Simulation summary

Compound & Symmetry & Method & Result \\
\hline
SrNi3Ga2 & P6/mmm & DFT-r2SCAN & spectral width of the indefinite-permittivity range 0.00 eV; mean imaginary part of the interband dielectric function from 800 to 2500 nm 40 \\
Hf$_3$Ni$_{12}$Zn & P4/mmm, #123 & DFT-r2SCAN & E$_{form}$ -0.4 eV/atom \\